Simulation summary

* Sr2PtAl (R3m): r2SCAN+rVV10 reflectance (450 nm) 52 %, reflectance (550 nm) 52 %, reflectance (633 nm) 58 %, reflectance (650 nm) 59 %
* Eu2UF8 (europium uranium fluoride) (I4/mmm, tetragonal): r2SCAN+U reflectance (450 nm) 6 %, reflectance (550 nm) 6 %, reflectance (633 nm) 6 %, reflectance (650 nm) 6 %
* Ca-Al compound Ca8Al (I4/mmm, tetragonal): DFT-r2SCAN reflectance (450 nm) 54 %, reflectance (550 nm) 71 %, reflectance (633 nm) 73 %, reflectance (650 nm) 74 %
* SrAg2InS4 (strontium silver indium sulfide) (I-42m, tetragonal): DFT-r2SCAN reflectance (450 nm) 28 %, reflectance (550 nm) 22 %, reflectance (633 nm) 19 %, reflectance (650 nm) 19 %
* Sc4GaC2Bi (P-6m2, hexagonal): DFT-r2SCAN reflectance (450 nm) 41 %, reflectance (550 nm) 49 %, reflectance (633 nm) 51 %, reflectance (650 nm) 52 %
* NiRu2Al3 (P4/mmm): DFT-r2SCAN reflectance (450 nm) 42 %, reflectance (550 nm) 42 %, reflectance (633 nm) 46 %, reflectance (650 nm) 47 %
* Zr-Au-Zn compound ZrAu2Zn6 (C2/m, monoclinic): DFT-r2SCAN reflectance (450 nm) 61 %, reflectance (550 nm) 60 %, reflectance (633 nm) 61 %, reflectance (650 nm) 62 %
* MgHfIrGa (F-43m): DFT-r2SCAN reflectance (450 nm) 43 %, reflectance (550 nm) 45 %, reflectance (633 nm) 46 %, reflectance (650 nm) 47 %
* La-Rh-Ga-Al compound LaRhGa2Al4 (P4/mmm, tetragonal): DFT-r2SCAN reflectance (450 nm) 49 %, reflectance (550 nm) 51 %, reflectance (633 nm) 55 %, reflectance (650 nm) 55 %
* Pd-Cu-Al compound Pd3CuAl2 (P4/mmm, tetragonal): DFT-r2SCAN reflectance (450 nm) 44 %, reflectance (550 nm) 59 %, reflectance (633 nm) 68 %, reflectance (650 nm) 69 %
* Mo-Zn compound MoZn13 (C2/m, monoclinic): DFT-r2SCAN reflectance (450 nm) 60 %, reflectance (550 nm) 58 %, reflectance (633 nm) 58 %, reflectance (650 nm) 58 %
* HfCuGaGe (P4/nmm): DFT-r2SCAN reflectance (450 nm) 45 %, reflectance (550 nm) 43 %, reflectance (633 nm) 54 %, reflectance (650 nm) 55 %
* SrMg6Cu2 (P4/mmm): DFT-r2SCAN reflectance (450 nm) 80 %, reflectance (550 nm) 79 %, reflectance (633 nm) 80 %, reflectance (650 nm) 80 %
* Fe (R-3m): DFT-r2SCAN reflectance (450 nm) 55 %, reflectance (550 nm) 56 %, reflectance (633 nm) 58 %, reflectance (650 nm) 58 %
* La4GaSe3 (lanthanum gallium selenide) (Pm-3m, cubic): r2SCAN+rVV10 reflectance (450 nm) 26 %, reflectance (550 nm) 33 %, reflectance (633 nm) 39 %, reflectance (650 nm) 39 %
* WTeS (F-43m, cubic): DFT-r2SCAN reflectance (450 nm) 31 %, reflectance (550 nm) 31 %, reflectance (633 nm) 26 %, reflectance (650 nm) 24 %